DFT results

LaLiGe₂ in Pnma, free carriers (electrons) by r2SCAN+SOC (remark: The undoped crystal's own electrons and holes change the coefficient by 10 μV/K or more up to 10²¹ per cm³ at 300 K, up to 10²¹ at 600 K and up to 10²¹ at 900 K, and the second set's often at heavier doping and lower temperature too. Those values, of which some even have their sign reversed, hang on the overlap, and on giving electrons and holes the same relaxation time. r2SCAN can close a real gap. HSE06 gives these bands no gap) -> Seebeck coefficient at 300 K (doping 1e+20 per cm³) 4 μV/K
rhombohedral LaAlO3 in R-3c, Hf on Al's site next to Hf on Al's site by HSE06 hybrid DFT (remark: the host may rearrange around Hf_Al–Hf_Al(-1); the host may rearrange around Hf_Al–Hf_Al(-2); at or just beyond a band edge in HSE06) -> transition level above valence band (-1/-2) 5.49 eV, transition level below conduction band (-1/-2) -0.02 eV
Ta₄Sr₅O₁₅ in P-3c1, free carriers (electrons) by r2SCAN+SOC -> Seebeck coefficient at 600 K (doping 1e+18 per cm³) -649 μV/K, Seebeck coefficient at 600 K (doping 1e+19 per cm³) -452 μV/K, Seebeck coefficient at 600 K (doping 1e+20 per cm³) -262 μV/K, Seebeck coefficient at 600 K (doping 1e+21 per cm³) -133 μV/K
ZrK₃S₃ in C2/m by r2SCAN+rVV10 shifted to the HSE06 gap -> direct absorption at 589 nm 3.5 per μm